First-principles data

Formula	Case	Functional	Remark	Result
monoclinic (P21/c) HfO2 with Ca on 3.12% of the cation sites and compensating vacancies on 1.56% of the O sites	clamped to the polar phase's (001) plane at 0% biaxial strain, in its own lowest orientation, one quasi-random Hf31CaO63 cell	PBEsol	not checked against measurements	energy relative to the polar Pca21 film -47.4 meV per formula unit
InMe3 adsorbed on Si(100)-(2×1), with one OH and one H on each dimer, and every OH on the same side of the row	undissociated, 0.85 molecules/nm²	RPA@PBEsol//r²SCAN+rVV10	not checked against measurements	adsorption energy (negative if bound) -0.72 eV
adsorbed N atom on CH-precovered Ir(111), CH precoverage 5.8 × 10¹⁴ cm⁻²	1.03 nm² surface supercell	rev-vdW-DF2	-	net Bader charge on the adsorbate -0.74 e; work function change on adsorption 0.04 eV; highest harmonic wavenumber of the adsorbate 561 cm-1
Si$_2$H$_6$* dissociation to 2 SiH$_3$* on Mo(110) pre-covered with 3.6 Br atoms/nm²	1.12 nm² surface supercell	RPBE//rev-vdW-DF2	not checked against measurements; it may split as it lands; an adsorbed state may be short-lived	reaction energy (each species adsorbed separately) -1.94 eV
Si0.5Ge0.5(100)-(2×1), with one Cl on each dimer atom	etch step (*Si)SiCl3 → *SiCl + SiCl2(g) (SiCl2 leaving; once the site has reacted with 2 HCl), 1.22 nm² cell	rev-vdW-DF2//r²SCAN+rVV10	r2SCAN+rVV10 missed its lab check on desorption; includes the strain of a crowded layer; one random arrangement of the alloy	reaction energy (to the separated products) 1.12 eV; desorption energy of the gaseous product 0.31 eV
Ge(110), with one H on each top Ge atom	etch step (*Ge)(*GeH)2GeH + H2O(g) + H2O(g) → (*Ge)(*GeH)2Ge(OH) + H2(g) + H2O(g) (H2O replacing H, with a second H2O as the proton's relay), 1.36 nm² cell	HSE06-D3(BJ)//r²SCAN+rVV10 with a ωB97M-V cluster correction	r2SCAN+rVV10 missed its lab check on barriers	activation barrier (from the adsorbed state) 2.03 eV; transition-state energy (relative to the separated reactants) 1.57 eV; reverse barrier (from the adsorbed products) 1.94 eV
CH$_3$C(O)OOH + SiF(GeH$_3$)$_3$ reaction yielding CH$_3$COOH + SiF(GeH$_3$)$_2$(OGeH$_3$) in water	undissociated species, c = 1 mol/L, pure H2O as implicit solvent only	r²SCAN-D4/SMD//B3LYP-D4	checked against only a few measurements	Gibbs energy of reaction at 25 °C -431.9 kJ/mol
O vacancy near the amorphous Al$_2$O$_3$/amorphous InGaZnO$_4$ interface	interface 1, depth 5.1 Å into a-InGaZnO$_4$, CN(Ga) = 2, CN(Zn) = 2	HSE06	one site in one model; one charge is only metastable; includes a wider rearrangement of the stack; not converged with the cell's size; a lower structure may be missing; this method missed its lab check; includes rebonding	vertical level above valence band of amorphous InGaZnO4 (charge +1 to +2) 1.75 eV; relaxation energy after the vertical transition (charge +1 to +2) 2.27 eV; mass-weighted displacement ΔQ between the charge states (+2/+1) 28.9 amu^½ Å
pair of bare Ru(0001) and, as its reference, amorphous SiO$_2$ with 4.1 OH/nm²	initial uptake of tricarbonyl(trimethylenemethane)ruthenium after the inhibitor 3-hexyne (100 Pa; a layer with a one-molecule gap in each cell wherever it stays), under 10 Pa of precursor	transition-state theory on rev-vdW-DF2//r²SCAN+rVV10 (no better than guessing on published processes)	this method missed its lab check on sticking probabilities; first steps on ideal surfaces, not a film's selectivity; one patch of a glass that a learned potential made; the reference surface relaxed to a lower form; the slab has a lower form; this approach missed its lab check on selectivity; uptake on Ru(0001) is rough	log10 of the uptake rate on Ru(0001) over that on SiO2 (150 °C) -6.9
sapphire (Al$_2$O$_3$)	Os at the Al position, total spin moment of 1 μB in the -4 charge state and 2 μB in the -5 charge state, with a metastable structure in the -4 charge state	DD-r²SCAN	one charge is never the lowest (negative U); the same atoms are lower as another defect; an unsure charge correction; such values missed their lab check	emission width at 0 K (hole capture at charge -5) 0.61 eV
bare Cu(111)	reaction AlCl3 → AlCl2* + Cl*, 0.88 nm² cell	RPBE//r²SCAN+rVV10	not checked against measurements	reaction energy (from the separated reactants to the adsorbed products) 0.00 eV
amorphous indium gallium zinc oxide with an atomic ratio of In:Ga:Zn = 1:1:2	O atom (bonded to 1 In, 1 Ga and 1 Zn; 2.96 Å from the defect) at an O vacancy holding one H (charge +1; as H on metal; the missing O was bonded to 1 In, 1 Ga and 2 Zn; nearest metals In at 2.0 Å, Zn at 2.3 Å, Zn at 2.4 Å, Ga at 2.7 Å and Zn at 3.5 Å)	HSE06 on r²SCAN geometries	such values missed their lab check; a learned potential made the glass; includes a lasting rearrangement of the glass	quadrupole coupling C_Q of ¹⁷O 3.47 MHz
amorphous Si$_3$N$_4$ with surface densities of 4.3 NH$_2$ and 4.3 NH per nm²	reaction N-H* + MoCl5 → N-MoCl4* + HCl at a full inhibitor layer of benzoic acid (bound by PhCOOH + NH2* → C7H5O2* + NH3; 4.3 per nm²), 1.16 nm² supercell, gas pressure 10 Pa	transition-state theory on r²SCAN+rVV10	not checked against measurements; a higher saddle may lie on the way; an unconfirmed saddle; its edge-sharing tetrahedra may be unusually reactive; one patch of a glass that a learned potential made; the slab has a lower form; with estimated vibrations	Arrhenius activation energy of the reaction from the adsorbed state (400 °C) 2.38 eV; log10 of the prefactor of the reaction from the adsorbed state in s⁻¹ (400 °C) 10.7; log10 of the rate constant of the reaction from the adsorbed state in s⁻¹ (400 °C) -7.1; log10 of the reaction probability per collision (400 °C) -19.8
anatase polymorph of TiO$_2$ with 1 Y and 1 P incorporated substitutionally at Ti sites for every 8 formula units	Cm symmetry, lowest in energy of the configurations tested, zero-stress cell, axes as in ideal anatase (a ≤ b), single domain at constant strain and 0 K	LDA	the same calculation in r2SCAN+rVV10 missed its lab check; the anatase cell is partly reconstructed	permittivity between fields of ±1 MV/cm (along b) 32.2; polarization induced by 1 MV/cm (along b, in the stiffer sense) 2.75 μC/cm²; energy density stored at 1 MV/cm (along b, in the stiffer sense) 1.36 J/cm³; polarization induced by 1 MV/cm (along b, in the softer sense) 2.77 μC/cm²; energy density stored at 1 MV/cm (along b, in the softer sense) 1.38 J/cm³
the gas-phase dissociative ionization e⁻ + AlCl3(C2H4) → AlCl2(C2H4) + Cl⁺ + 2 e⁻	-	PBE0-D3(BJ)//ωB97X-D3(BJ)	not checked against measurements	thermochemical threshold energy at 0 K 17.22 eV
gaseous SiH2(SH)	name: dihydrido(sulfanyl)silicon	binary-encounter-Bethe (BEB) theory on Hartree-Fock orbitals with an ωB97M-V threshold	not checked against measurements	total electron-impact ionization cross section at 10 eV 0.320 Å²; total electron-impact ionization cross section at 12 eV 0.789 Å²; total electron-impact ionization cross section at 15 eV 1.97 Å²; total electron-impact ionization cross section at 20 eV 4.07 Å²; total electron-impact ionization cross section at 30 eV 6.65 Å²; total electron-impact ionization cross section at 50 eV 8.23 Å²